compound & case & functional & remark & ΔEB(Mg 2p) relative to the perfect crystal [eV] & initial-state component of the magnesium 2p XPS chemical shift, referenced to the defect-free host [eV] & ΔEB(Mg 2p) due to final-state effects (vs. the pristine host) [eV] \\
\hline
rock-salt MgO & vacancy on the O sublattice paired with Al substituting for Mg, charge +1, atom: Mg with 5 O at 2.08 to 2.12 Å, 2.1 Å from the defect & r2SCAN ΔSCF & such values missed their lab check, which had only other elements; the frozen core may make Mg's shifts 10 to 20% too large & 0.07 & 0.41 & -0.34 \\